First-principles data

CuB2O4 in I-4; r2SCAN+U; heat of formation: -2.1 eV/atom
NSeTa₂ in R3̄m, rhombohedral, spin-unpolarized; r2SCAN meta-GGA; volume: 16 Å3/atom
Ba3Tm4O9 in R32; HSE06 hybrid DFT; heat of formation: -3.3 eV/atom
O₄Pb₂Th in I4/mmm, tetragonal; vdW-DF-cx; net spin moment: 0.0 μB per atom